PdS2Ti (P-6m2) was studied in DFT-PBEsol, where its E_form equals -0.95 eV/atom.
Within DFT (LDA), GaHf3Zn2 (P-3m1) is found to have an E_form of -0.28 eV/atom.
Within DFT (r2SCAN), C2Li2MgO6 (R-3m) is found to have an E_form of -2.01 eV/atom.
GaGe2Zr (I4/mmm) was studied in DFT (r2SCAN), where its E_form equals -0.27 eV/atom.
CsGe2KPd (P-6m2) was studied in DFT-PBEsol, where its E_form equals -0.04 eV/atom.
Within DFT-PBEsol, Al3As4In5Sb4 (R3m) is found to have an E_form of -0.15 eV/atom.
Within MACE-MPA-0 (machine-learned potential), Sc5AlN6 (P2/m) is found to have an E_form of -1.79 eV/atom.
Al6MoNb (P4/mmm) was studied in MACE-MPA-0 (machine-learned potential), where its E_form equals -0.38 eV/atom.
KPbIrH6 (P3m1) was studied in DFT (LDA) (remark: doubtful: it includes the strain energy of another functional's geometry), where its E_form equals -0.26 eV/atom.
AuO3Sc (Cmmm) was studied in MACE-MPA-0 (machine-learned potential), where its E_form equals -1.90 eV/atom.
AuNSr2 (R-3m) was studied in MS2 (remark: doubtful: it includes the strain energy of another functional's geometry), where its E_form equals -0.55 eV/atom.
Within DFT (LDA), Cd3Si2Sn2Sr2Zn (C2) (remark: doubtful: it includes the strain energy of another functional's geometry) is found to have an E_form of -0.28 eV/atom.
Si6CSn3Ge2 (C2) was studied in optB86b-vdW (remark: doubtful: it includes the strain energy of another functional's geometry), where its E_form equals 0.26 eV/atom.
Fe2MoRh (I4/mmm) was studied in DFT (r2SCAN) (remark: doubtful), where its E_form equals 0.10 eV/atom.
SrRhZn (P-6m2) was studied in mBEEF, where its E_form equals -0.36 eV/atom.
Within MACE-MPA-0 (machine-learned potential), PbSn5S6 (C2/m) is found to have an E_form of -0.43 eV/atom.
Within DFT-PBEsol, Si2TaTi3 (Cmmm) is found to have an E_form of -0.58 eV/atom.
Within DFT (r2SCAN), AgAlSc2 (Cmcm) is found to have an E_form of -0.40 eV/atom.
K2NbO4Rb (I-4) was studied in DFT (LDA) (remark: doubtful: it includes the strain energy of another functional's geometry), where its E_form equals -2.42 eV/atom.
Within r²SCAN+SOC, BrHfI5K2 (I4mm) is found to have an E_form of -1.56 eV/atom.
Within PET-MAD-S 1.6 (machine-learned potential), As2Ca2GePd4Si (Amm2) is found to have an E_form of -0.82 eV/atom.
Within DFT (LDA), Li3O4Rb5 (P-43m) (remark: doubtful: it includes the strain energy of another functional's geometry) is found to have an E_form of -1.22 eV/atom.
CaO6Sb2Ti (R3) was studied in MS1, where its E_form equals -2.22 eV/atom.
LiSr2AgO4 (P4/mmm) was studied in DFT (r2SCAN), where its E_form equals -2.05 eV/atom.